PBEsol run on Ni2Co3 in P4/mmm, No. 123, +2.25% biaxial (110) strain at constant perpendicular cell length finished: average nearest-neighbor distance ⟨d_NN⟩ = 2.461 Å, shortest Co–neighbor distance in the first coordination shell = 2.461 Å, longest Co–X distance (X = first-shell neighbor) = 2.527 Å
rSCAN run on LiNbRhTl in F-43m finished: volume = 16.1 Å³ per atom
rev-vdW-DF2 run on AlB3N3P in P-6m2, No. 187 (remark: doubtful: the gap is so narrow that the bands may be inverted) finished: conduction-band effective mass = 0.42 m₀
HSE06 run on IrCo3Na4Te8 in R-3m, No. 166 (remark: doubtful) finished: calculated minimum direct band gap = 0.340 eV
PBEsol run on Al2Te3 in I41md, No. 109, ε_[110] = +2.4%, uniaxial finished: volume = 34.5 Å³ per atom
LDA run on AgF2H in R-3m, No. 166 finished: volume = 13.3 Å³ per atom
r²SCAN+rVV10 run on In4NAs3 in P3m1, +2% uniaxial strain along [0001] finished: mean density of states in a window of roughly ±0.2 eV centred on E_F = 0.090 states/eV per atom, energy difference ΔE with respect to the unstrained lattice = 3.442 meV per atom, stress along the uniaxial loading direction (positive for tension) = 2.207 GPa
PBEsol+DMFT run on Fe5Ni6Al in Immm finished: calculated band gap E_g = 0.00 eV
HSE06 run on WTiAg2O6 in R3, No. 146, in the unit cell of Ag2HfWO6 finished: calculated band gap E_g = 3.72 eV
PBEsol run on Al5AuMoNb in Pmm2, No. 25 finished: mean density of states in a window of roughly ±0.2 eV centred on E_F = 0.340 states/eV per atom, G_Hill = 91.69 GPa, isotropic Young's modulus in the Voigt–Reuss–Hill (VRH) scheme = 228.2 GPa, ν_VRH = 0.244, speed of sound (longitudinal, polycrystalline) = 6.223 km/s, v_t (polycrystal) = 3.620 km/s
HSE06+D3(BJ) run on Mo3NbS2Se6 in P3m1, No. 156 finished: mean density of states in a window of roughly ±0.4 eV centred on E_F = 0.159 states/eV per atom
r2SCAN run on Fe7Ir3PdNi3 in P4mm finished: mean density of states in a window of roughly ±0.4 eV centred on E_F = 0.916 states/eV per atom, spin polarisation of the electronic states near the Fermi level = -37.62 %, highest spin moment of any atom = 3.203 μ_B